Crystal; System; Functional; Remark; Estimated asymptotic outward kinetic energy of AlF for an initial recoil energy of 3.124 eV [eV]; Estimated asymptotic outward kinetic energy of AlF for an initial recoil energy of 4.238 eV [eV]
initially bare Al(100), then modified (added F: 0.8 per nm²); recoil ejection of AlF from the surface, kick along the outward normal to the group AlF as a whole with ligands that it shared with its neighbours, which has 8 Al-Al and 1 F-Al bonds to the surface and whose Al lies 1.16 Å below the highest atom, 1.27 nm² cell at 0 K; r2SCAN molecular dynamics; not checked against measurements; 0.01; 1.29